DFT results

Calculations on SnSr₂O₂S₂ (space group C2/m) with HLE17 yield a calculated band gap of 2.65 eV. When unstrained Ta2Si (I4/mcm) is measured, the band gap is 0 eV (metallic, no gap). Calculations on Ta₂Si (space group I4/mcm) (+0.8% uniaxial strain along [100]) with HSE06 yield a calculated band gap of 0.00 eV. Calculations on TaBa₂GeO₆ (space group P4/mmm) with PBEsol yield a calculated band gap of 0.00 eV. With PBEsol, we obtain for ScLa₅Sb₆ (space group C2/m) a calculated band gap of 0.00 eV. Calculations on TlCoCrO6 (space group P312) with r2SCAN yield a calculated band gap of 0.00 eV. Calculations on In3Y4BN8 (space group P3m1) (at 2.5 GPa) with LAK yield a calculated band gap of 0.59 eV. With PBEsol+DMFT, we obtain for V₂CSb (space group P6₃/mmc) a calculated band gap of 0.00 eV. Experiment gives unstrained SnO (P4/nmm) a band gap of 0.7 eV (indirect, optical absorption). With MVS, we obtain for α-SnO (-2.4% uniaxial strain along [110]) a calculated band gap of 0.00 eV.